the reaction Ni(acac)* + O* → Ni(CH3C(O)CHC(CH2)O)* + OH* on Ni(111), acac: acetylacetonate by rev-vdW-DF2 (remark: the barrier may be too low, as DFT didn't follow the whole path) => breaking C-H bond distance at the TS 1.49 Å, hydrogen-oxygen distance in the activated complex (bond being formed) 1.14 Å, abs(ν_imag) at the TS, rigid slab 790 cm-1, net QTAIM charge on the adsorbate in the transition state -0.90 e, zero-point energy correction to the forward activation energy -0.17 eV
gaseous SnMe3(NMe2)⁺, doublet, cation of: (dimethylamido)trimethyltin by ωB97X-D3(BJ) => distance between the central Sn atom and a coordinating C atom 2.110 Å, d(Sn–N) 2.201 Å, C-Sn-C bond angle 117 deg, minimum C-Sn-N angle 99 deg, largest carbon–tin–nitrogen bond angle 102 deg
amorphous InGaZnO4 of low density (4.75 g/cm³), Zn atom (bonded to 3 O; to 4 O without the defect; 2.64 Å from the defect) at interstitial H (charge -1; as a hydroxyl; nearest metals Zn at 2.6 Å, In at 2.7 Å, Ga at 2.7 Å, Zn at 2.8 Å and Ga at 2.9 Å) by HSE06 on r²SCAN geometries (remark: such values missed their lab check; a learned potential made the glass; metals trap two of the electrons, and in HSE06 such forms are almost never as stable as charge +1; includes a lasting rearrangement of the glass; the sign means little, as η is near 1) => ⁶⁷Zn C_Q 22.6 MHz
free-standing (011) slab of nonpolar orthorhombic (Pbcn) Hf0.5Zr0.5O2 with 3 cation layers, indices based on a 4.9 × 5.7 × 5.2 Å unit cell, layered Hf/Zr ordering, bare surfaces by r²SCAN+rVV10 (remark: not checked against measurements; it may have no barrier to the lower form; only metastable; the k-mesh can miss a band edge) => ionisation energy on the higher-vacuum-level side 7.02 eV, E_vac − E_VBM at the surface with the lower E_vac 6.59 eV, higher-vacuum-level-side electron affinity 3.12 eV, depth of the conduction band minimum below the lower of the two surface vacuum levels 2.69 eV, calculated E_gap (counting any surface states) 3.90 eV
substitutional Si on the Rh site at the Σ3 (112)[1-10] symmetric tilt grain boundary of CsCl-type RhAl, substitutional at the most compressed Rh site, one solute per 0.87 nm² by DFT (r2SCAN) (remark: not checked against measurements) => energy of the segregated solute minus that of the solute on a substitutional site in bulk RhAl -0.27 eV
O dangling bond (backed by one Si) near the interface of SiO2 on the polar faces of 4H-SiC, 3.3 Å into the amorphous SiO2 from interface 1, the Si face, (0001), of 4H-SiC against SiO2, total charge 0, reaction: O-H → bare O + H in a nearby bond by DFT (r2SCAN) (remark: one path at one site in one model; the bonds that change differ from those named; only H's modes are counted; not checked against measurements) => ZPE correction to Ea,fwd with ordinary hydrogen (protium) -0.157 eV, forward-barrier shift from zero-point motion with deuterium -0.111 eV, change in reverse barrier height due to zero-point energy, H case -0.147 eV, change in reverse barrier height due to zero-point energy, D case -0.104 eV, zero-point energy contribution to ΔE of reaction, with hydrogen -0.010 eV, reaction-energy shift from zero-point motion for ²H -0.007 eV
atomic Br adsorbed on Ru(0001), with a quarter layer of O in hcp hollows (2×2), 0.99 adsorbates per nm² by vdW-DF2 => d_min(Br_ads-Ru_surf) 2.74 Å
amorphous mixed oxide of indium, gallium and zinc in the atomic proportions 1:4:1, Zn atom (bonded to 4 O at 1.91 to 2.04 Å), quenched sample no. 2, free of defects by HSE06 on r²SCAN geometries (remark: such values missed their lab check; a learned potential made the glass) => ⁶⁷Zn C_Q 25.6 MHz